Computed values

LDA predicts that KAgBr2 (P4/mmm) (1 + 1 superlattice) has a formation energy per atom of -1.20 eV atom⁻¹.
PET-OMAD-S (machine-learned potential) gives Mg4Ru2CuAg (P4/mmm) (1 + 1 superlattice) an atomic volume of 15.2 Å3/atom.
PET-OMAD-S+D3(BJ) (machine-learned potential) predicts that K2Rh2SeS3 (Cm) has an atomic volume of 19.6 Å3/atom.
r²SCAN gives chalcopyrite MgSiAs2 (I-42d) a formation energy per atom of -0.43 eV atom⁻¹.
rVV10 predicts that TaNbPt2Se6Te2 (P3m1) (1 + 1 superlattice) has an atomic volume of 24.2 Å3/atom.
mBEEF predicts that Eu2Li2Te2HF (P2_1/m) (2 + 2 superlattice) has a largest local magnetic moment (spin contribution) of 6.754 μ_B.
r2SCAN+D3(BJ) gives a two-dimensional structure of HfSSe (two layers, turned 180°, Se over Hf) a length of lattice vector a of 3.686 Å, a mean NN distance of 2.579 Å, a thickness excluding van der Waals radii of 9.121 Å and a distance between the centres of the two layers of 6.138 Å.
r²SCAN gives Cd3Hg3S4Se2 (P1) (2 + 2 superlattice) a mass per unit volume of 6.299 g/cm³, a mean NN distance of 2.573 Å, a length of lattice vector a of 7.344 Å, a lattice parameter b of 7.347 Å, a lattice parameter c of 14.04 Å and an average distance between Hg and its 4 nearest neighbours of 2.604 Å.
LAK gives MgPd3Cu2 (P-3m1) an electronic density of states near the Fermi level (within about 0.4 eV) of 0.210 states/eV per atom.
PBEsol gives ordered PbSe0.5S0.5 (P4/mmm) (1 + 1 superlattice) an atomic volume of 27.1 Å3/atom.
PBEsol predicts that TlInSn2Bi2 (Pm) (1 + 1 superlattice) has an average distance between In and its 12 nearest neighbours of 3.421 Å and an average distance between Tl and its 12 nearest neighbours of 3.433 Å.
PBEsol predicts that LaRhBC (P4/nmm) has an electronic density of states near the Fermi level (within about 0.4 eV) of 0.644 states/eV per atom.
r²SCAN gives ErPS4 (I4_1/amd) a largest local magnetic moment (spin contribution) of 2.803 μ_B.
PET-OMat-S (machine-learned potential) gives Rh10SnPb (Cmmm) (1 + 1 superlattice) an atomic volume of 15.3 Å3/atom.
DD-r2SCANH predicts that PbO (Pmn21) has a computed energy band gap of 2.80 eV. Experimentally, PbO (phase not stated) has a band gap of 1.9 eV (298 K).
r2SCAN+D3(BJ) gives TaSeS (P3m1) (3 + 3 superlattice) a mass per unit volume of 7.653 g/cm³, a mean NN distance of 2.521 Å, a length of lattice vector a of 3.423 Å, a lattice parameter c of 18.73 Å, an average distance between Se and its 3 nearest neighbours of 2.584 Å and an average distance between S and its 3 nearest neighbours of 2.473 Å.